Crystal & System & Functional & Remark & Result \\
\hline
F$_{2}$/α-quartz SiO$_{2}$(0001) (bare, Si–O–Si-terminated) & coverage 0.70 per nm², intact & ωB97M-V//r2SCAN+rVV10 & not checked against measurements & ΔE$_{ads}$ (negative means binding) -0.10 eV \\
pyridine adsorbed on a free monolayer of WSe2 & coverage 0.66 per nm², intact & ωB97M-V//r2SCAN+rVV10 & not checked against measurements & ΔE$_{ads}$ (negative means binding) -0.57 eV \\
TiI4 adsorbed on bare CoSi2(111), ending in a Si-Co-Si trilayer & coverage 0.91 per nm², intact & r2SCAN+rVV10 & not checked against measurements; partly dissociated, with a bond stretched by over 18%; at best metastable, as a reacted form is lower in r2SCAN+rVV10 & ΔE$_{ads}$ (negative means binding) -2.44 eV \\
TiCl4 adsorbed on amorphous HfO2 with 6.7 OH per nm² & coverage 0.84 per nm², intact & ωB97M-V//r2SCAN+rVV10 & not checked against measurements; one small patch, and a learned potential made the glass; a bond of the surface opens & ΔE$_{ads}$ (negative means binding) -2.45 eV \\
SiMe3(NHSiMe3) adsorbed on bare anatase TiO2(101) & coverage 0.52 per nm², intact & RPBE-D3//r2SCAN+rVV10 & not checked against measurements & ΔE$_{ads}$ (negative means binding) -1.09 eV \\
AlMe2(OiPr) adsorbed on Si(100)-(2×1), with one H on each dimer atom & coverage 0.85 per nm², intact & rev-vdW-DF2//r2SCAN+rVV10 & not checked against measurements; counts from the monomer, though the vapour can be largely dimers; at best metastable, as a reacted form is lower in r2SCAN+rVV10 & ΔE$_{ads}$ (negative means binding) -0.53 eV \\
O/GaN(0001) (top Ga atoms 3/4 OH, 1/4 H$_{2}$O) & coverage 0.95 per nm² & RPBE-D3//r2SCAN+rVV10 & not checked against measurements; the slab has an unscreened polarization field; the surface is metastable, as it has a lower form; a bond of the surface opens & ΔE$_{ads}$ (negative means binding) -1.64 eV; ΔE$_{ads}$ relative to ½ O$_{2}$(g) 1.25 eV \\
EtNH2 adsorbed on hydroxylated α-Al2O3(0001), with 15.3 bridging OH per nm² & coverage 0.73 per nm², intact & r2SCAN+rVV10 & not checked against measurements & ΔE$_{ads}$ (negative means binding) -0.63 eV \\
BuOH adsorbed on Ru(0001), with a quarter layer of O in hcp hollows (2×2) & coverage 0.99 per nm², intact & r2SCAN+rVV10 & not checked against measurements & ΔE$_{ads}$ (negative means binding) -1.41 eV \\
CH$_{3}$CHCHC(CH$_{3}$)O adsorbed on the Mo(110) surface & - & optB88-vdW//rev-vdW-DF2 & the same calculation in rev-vdW-DF2 missed its lab check & binding energy to the surface (negative if bound) -2.95 eV; formation energy relative to CH$_{4}$(g), H$_{2}$O(g) and H$_{2}$(g) 2.35 eV \\
RuCp2 adsorbed on bare bixbyite Y2O3(111) & coverage 0.52 per nm², intact & r2SCAN+rVV10 & not checked against measurements & ΔE$_{ads}$ (negative means binding) -1.19 eV \\
H2O2 adsorbed on bare β-Ga2O3(010) & coverage 0.73 per nm², intact & r2SCAN+rVV10 & the surface is metastable, as it has a lower form; at best metastable, as a reacted form is lower in r2SCAN+rVV10 & ΔE$_{ads}$ (negative means binding) -2.41 eV \\
AlCl₃ on Ge(100)-(2×1) where every dimer carries one OH on one atom and one H on the other, the OH always on the same side of the row & adsorbed without dissociation, 0.78/nm² & RPBE-D3//r2SCAN+rVV10 & not checked against measurements; counts from the monomer, though the vapour can be largely dimers & ΔE$_{ads}$ (negative means binding) -2.03 eV \\
dicobalt hexacarbonyl tert-butylacetylene adsorbed on bare Cu(111) & coverage 0.67 per nm², intact & rev-vdW-DF2 & the same calculation in r2SCAN+rVV10 missed its lab check; partly dissociated, with a bond stretched by over 18% & ΔE$_{ads}$ (negative means binding) -1.48 eV \\
pyridine adsorbed on TiN(111), with a full layer of NH in the places of the next N & coverage 1.08 per nm², intact & r2SCAN+rVV10 & not checked against measurements; an idealized termination & ΔE$_{ads}$ (negative means binding) -0.47 eV \\